{"compound": "NbSbTa2", "space_group": "Ama2, #40", "method": "GGA-PBE", "formation energy [eV per atom]": -0.2}